PBEsol gives LuNbS2O2 (space group C2) (remark: doubtful: the cell and its end members may not have kept one structure) an alloy formation enthalpy from the C2/c parent compounds LuNbO4 and LuNbS4 of 145.7 meV per atom.